low-density a-InGaZnO4 (ρ = 5.53 g/cm³), Ga atom (neighbours O at 1.77, 1.77 and 1.80 Å; nearest metal In at 3.17 Å; 2.23 Å from the defect) at an O vacancy (charge +2; the missing O was bonded to 2 In, 1 Ga and 1 Zn; nearest metals Ga at 2.2 Å, In at 2.3 Å, In at 2.6 Å, Zn at 3.7 Å and Zn at 3.7 Å) by r2SCAN (remark: such values missed their lab check; a learned potential made the glass; includes a lasting rearrangement of the glass) -> nuclear quadrupole coupling constant C_Q of ⁷¹Ga 64.4 MHz, EFG asymmetry parameter η 0.10